Calculated properties

| crystal | case | theory | remark | result |
|---|---|---|---|---|
| a free-standing (011) film of 8 cation layers cut from polar orthorhombic (Pca21) ZrO2 | polar axis c, with 1 × (O replaced by NH) on each face per 38 Å² cell | r2SCAN+rVV10 | not checked against measurements; it may have no barrier to the lower form; only metastable | mean bond length in cation plane 1 from the P+ surface 2.099 angstrom; mean bond length in cation plane 2 from the P+ surface 2.151 angstrom; mean bond length in cation plane 3 from the P+ surface 2.127 angstrom; mean bond length in cation plane 4 from the P+ surface 2.120 angstrom; mean bond length in cation plane 5 from the P+ surface 2.130 angstrom; mean bond length in cation plane 6 from the P+ surface 2.152 angstrom |
| bare 4H-polytype SiC(11-20) | P atom (in PH2; bonded to 2 H, and to C of the surface) of reacted PH3 (split into PH2 (on C) and H (on Si)), at a coverage of 0.93/nm² | r2SCAN on r2SCAN+rVV10 geometries | other products may be lower | P Bader charge (ground state) 1.44 e; Bader charge on P in the core-hole state, including the charge of the hole 0.22 e; Bader electrons gained by the adsorbate upon core-hole creation (overestimates the charge transfer) 1.03 |